{"formula": "a-SiO2 with a surface OH coverage of 4.1 per nm²", "case": "tetrakis(dimethylamido)hafnium adsorbed on a full inhibitor layer of butylphosphonic acid (bound by BuPO3H2 + OH* → PC4H10O3* + H2O; 3.4 per nm²), less one molecule per cell,, 1.45 nm² supercell, gas pressure 10 Pa", "xc": "transition-state theory on rev-vdW-DF2//r2SCAN+rVV10", "remark": "not checked against measurements; one patch of a glass that a learned potential made; the slab has a lower form; with estimated vibrations", "log10 of the equilibrium fractional coverage of the molecular (non-dissociated) precursor state at 250 °C, ignoring its reactions": -7.3}